Computed values

C₃N₇O₃Rb (#29)
functional: r²SCAN
distance to the next valence band: 0.00 eV

Ag₃GaS₃ (#14)
functional: r²SCAN
distance to the next valence band: 0.20 eV

K₅OTl₃ (#63)
functional: r²SCAN
distance to the next valence band: 0.00 eV

InK₂Se₄Tl (#82)
functional: r²SCAN+rVV10
distance to the next valence band: 0.73 eV

F₁₃Hf₂Li₅ (#12)
functional: r²SCAN
distance to the next valence band: 0.00 eV

Ba₃O₁₁Sc₂Zn₅ (#216)
functional: r²SCAN
distance to the next valence band: 0.00 eV

KNaPb2As2 (P3m1)
functional: r²SCAN+rVV10
distance to the next valence band: 0.63 eV

LaO₈V₂Y (#119)
functional: r²SCAN
distance to the next valence band: 0.00 eV

Na4CaCl6 (Cmcm)
functional: r²SCAN
distance to the next valence band: 0.00 eV

KNaTlSb (F-43m)
functional: r²SCAN+rVV10
distance to the next valence band: 2.31 eV

PbSr₄Te₅ (#139)
functional: r²SCAN+rVV10
distance to the next valence band: 0.46 eV

Ba₂Bi₂Ca₂S (#139)
functional: r²SCAN+rVV10
distance to the next valence band: 0.00 eV

Nb₂O₆Sn (#160)
functional: r²SCAN
distance to the next valence band: 0.18 eV

La2MgSnO6 (P21/c)
functional: r²SCAN
distance to the next valence band: 0.08 eV

Bi₂GaInO₆ (#14)
functional: r²SCAN
distance to the next valence band: 0.00 eV

Cs3Na3PbBr8 (R-3m)
functional: r²SCAN+rVV10
distance to the next valence band: 0.63 eV

Br₂CeCl₂ (#13)
functional: r²SCAN+rVV10
distance to the next valence band: 0.00 eV

AsBr₆CsPb (#149)
functional: r²SCAN+rVV10
distance to the next valence band: 0.07 eV

C₁₆H₁₆N₄O (#2)
functional: r²SCAN+rVV10
distance to the next valence band: 0.21 eV

H₉K₂Re (#189)
functional: r²SCAN
distance to the next valence band: 0.01 eV

O₈Pa₂Te (#12)
functional: r²SCAN
distance to the next valence band: 0.47 eV

K5I4Cl (Immm)
functional: r²SCAN+rVV10
distance to the next valence band: 0.01 eV

C6H14F2MoN2O4 (C2/c)
functional: r²SCAN+rVV10
distance to the next valence band: 0.00 eV

AsF₆Tl (#148)
functional: r²SCAN
distance to the next valence band: 1.19 eV

F₆LiSiTl (#149)
functional: r²SCAN
distance to the next valence band: 1.32 eV

La₅O₂₄Y₁₁ (#1)
functional: r²SCAN
distance to the next valence band: 0.02 eV

Tl2HgBr4 (C2/m)
functional: r²SCAN+rVV10
distance to the next valence band: 0.15 eV

DyKMo₂O₈ (#60)
functional: r²SCAN
distance to the next valence band: 0.00 eV

AgDyRaTe₃ (#63)
functional: r²SCAN+rVV10
distance to the next valence band: 0.01 eV

Ag₂BaF₈ (#82)
functional: r²SCAN
distance to the next valence band: 0.00 eV

BaCu₂GeS₄ (#23)
functional: r²SCAN
distance to the next valence band: 1.23 eV

C₈H₆N₄OS (#2)
functional: r²SCAN+rVV10
distance to the next valence band: 0.01 eV